At the r²SCAN level, monoclinic Cu₃PSe₃S in Cm (remark: signs depend on the cell's orientation) shows a piezoelectric coefficient e31 of 0.03 C/m2, a piezoelectric coefficient e32 of 0.01 C/m2, a piezoelectric coefficient e33 of 0.05 C/m2 and a piezoelectric coefficient e35 of 0.00 C/m2.

At the r²SCAN level, orthorhombic CsNbB₂O₆ in Pmn2₁ (remark: signs depend on the cell's orientation) shows a piezoelectric coefficient e15 of 0.18 C/m2, a piezoelectric coefficient e24 of -0.10 C/m2, a piezoelectric coefficient e31 of 0.88 C/m2, a piezoelectric coefficient e32 of 0.05 C/m2 and a piezoelectric coefficient e33 of 0.12 C/m2.

At the r²SCAN+U and HSE06 level, tetragonal SrNi₂V₂O₈ in I4₁cd (remark: signs depend on the cell's orientation) shows a piezoelectric coefficient e15 of -0.24 C/m2, a piezoelectric coefficient e31 of -0.25 C/m2 and a piezoelectric coefficient e33 of -0.76 C/m2.

According to r²SCAN, cubic Y₃Sb₅O₁₂ in I-43m (remark: signs depend on the cell's orientation) has a piezoelectric coefficient e14 of 0.26 C/m2.

According to r²SCAN, tetragonal AgGaO₂ in I-42d (remark: signs depend on the cell's orientation) has a piezoelectric coefficient e14 of 0.36 C/m2 and a piezoelectric coefficient e36 of 0.33 C/m2.